DFT results

Calculations on Al₄CuIr₅ [P4/mmm] ((001) in-plane biaxial strain of -0.5%) with MACE-MPA-0 (machine-learned potential) yield a volume of 13.5 Å³/atom.
Calculations on Hf₂S₂SeTe [P2₁/m] with PBEsol (remark: doubtful) yield a reflectance at 589 nm of 44.46 % and an extinction coefficient at 589 nm of 2.376.
Calculations on CaHgPH [R-3m] with PBEsol (remark: doubtful) yield a lattice constant c of 28.22 Å.
With r2SCAN, we obtain for CuAgSbO3 [Pc] (on the lattice of CuAgBiO3) a transverse speed of sound in a polycrystal of 1.651 km/s and an elastic Debye temperature of 227.5 K.
Calculations on C₈H₈Sb₂Se₂ [C2/c] (3 GPa) with LDA yield a density of states within about 0.4 eV of the Fermi level of 0.177 states/eV per atom.
Calculations on Sn₂HfS₂Se₄ [Cm] (uniaxially strained by +2.4% along [010]) with HSE06+D3 yield a lattice constant a of 14.28 Å, a lattice constant b of 3.824 Å, a lattice constant c of 8.893 Å, a density of 5.674 g/cm³, a mean distance to the nearest neighbour of 2.626 Å and a shortest distance from Sn to its first shell of neighbours of 2.588 Å.
With PBEsol, we obtain for LaNb2Al4 [I4/mmm] an elastic constant C33 of 157.2 GPa, an elastic constant C44 of 46.62 GPa, a Poisson's ratio (Hill average) of 0.274, a longitudinal speed of sound in a polycrystal of 5.830 km/s, a transverse speed of sound in a polycrystal of 3.252 km/s and an elastic Debye temperature of 404.8 K.
Calculations on Ga₂InBSb₄ [R3m] with PBEsol yield a formation energy of 0.17 eV/atom.
With PBEsol+DMFT, we obtain for PdNiCo₂Fe [P-1] (ordering with P-1 symmetry, 80% of pairs unlike) a largest lasting moment of a d shell in the paramagnet of 2.161 μB and a largest instantaneous moment of a d shell of 2.554 μB.
Calculations on Pt₂VZrSe₈ [P2/m] with r2SCAN+rVV10 yield a volume of 22.4 Å³/atom.
Calculations on Ta2HfS2Se4 [P3m1] (at 2 GPa) with r2SCAN+D3(BJ) yield a change in volume of -4.497 %.
Calculations on MgCo4In3 [P4/mmm] with HSE06 yield a lowest optical phonon at the zone centre (negative if imaginary) of 119.5 cm⁻¹.
Calculations on GaCoRuZr [P4₂/mmc] with MACE-MPA-0 (machine-learned potential) yield a volume of 14.8 Å³/atom.
With rev-vdW-DF2, we obtain for EuOBr [P4/nmm] a density of states within about 0.2 eV of the Fermi level of 1.822 states/eV per atom, a spin polarisation near the Fermi level of 100 % and a largest spin moment on one atom of 6.089 μB.
Calculations on InAlGa₄N₆ [R3] ((11-20) in-plane biaxial strain of +2%) with PBEsol yield an energy relative to the unstrained cell of 9.975 meV/atom and a mean in-plane stress, positive in tension of 6.753 GPa.
Calculations on Bi₆Ag₂AuPd [P2] with SCAN yield a density of states within about 0.2 eV of the Fermi level of 0.407 states/eV per atom.
Calculations on Al₂CoCu [P4/mmm] with PBEsol yield an elastic constant C13 of 136.0 GPa, an elastic constant C33 of 216.4 GPa, an elastic constant C44 of 125.5 GPa, a Poisson's ratio (Hill average) of 0.306, a longitudinal speed of sound in a polycrystal of 6.519 km/s and a transverse speed of sound in a polycrystal of 3.447 km/s.
With r2SCAN, we obtain for GeSb₄STe₆ [P-3m1] (remark: doubtful: it includes the strain energy of another functional's geometry) a formation energy of -0.13 eV/atom.
Calculations on Al₃InPAs₃ [P3m1] with MS-B86bl yield a volume of 24.0 Å³/atom.
With PET-OMAD-S (machine-learned potential), we obtain for ordered ScSe₀.₂S₀.₈ [Immm] (uniaxially strained by -1% along [100]) a volume of 17.5 Å³/atom.
Calculations on InW₂C [P6₃/mmc] with PET-OMat-S (machine-learned potential) yield a bulk modulus of 188 GPa.
Calculations on CoTa [Pmma] with PET-OMat-S (machine-learned potential) yield a volume of 14.2 Å³/atom.
Calculations on Co2PdSiO4 [Fmm2] (+1.5% biaxial strain in the (001) plane) with PBEsol yield a volume of 11.4 Å³/atom.
Calculations on CdBa₂O₃ [I4/mmm] (in the Sr₂CdO₃ lattice) with HSE12 yield a calculated band gap of 3.57 eV.
Calculations on ReRb₂CsO₄ [P-42₁m] with HSE06 (remark: doubtful: it includes the strain energy of another functional's geometry) yield an energy relative to the I-4 order of -2.934 meV/atom.
With LDA, we obtain for AuKS₂O₈ [P-1] a calculated smallest direct gap of 1.885 eV.
With WC, we obtain for a nanosheet of Sn₅CdO₆ (-0.8% in-plane biaxial strain) (remark: doubtful) an ionization energy of 4.67 eV.
With HSE06, we obtain for Pt₉FeW₂ [P4/mmm] a net magnetic moment of 0.16 μB/atom.
Calculations on ThNa₂Sb₂ [P-3m1] with MACE-MPA-0 (machine-learned potential) yield a shear modulus (Hill average) of 19.38 GPa, a Young's modulus (Hill average) of 50.23 GPa, an elastic constant C11 of 68.47 GPa, an elastic constant C12 of 28.87 GPa, an elastic constant C13 of 29.14 GPa and an elastic constant C33 of 59.11 GPa.
With r2SCAN, we obtain for Co₂Ba₃O₆ [I4/mmm] a spin polarisation near the Fermi level of -75.63 % and a largest spin moment on one atom of 2.569 μB.
Calculations on Zn₄SSeTe₂ [C2/m] with r2SCAN yield a volume of 20.5 Å³/atom.
With HSE06, we obtain for Ni₃Co₄Pt [Pmm2] ((010) in-plane biaxial strain of +1%) (remark: doubtful: the cells may be in different spin or electronic states, so their differences needn't come from the stated change) a net magnetic moment of 1.31 μB/atom.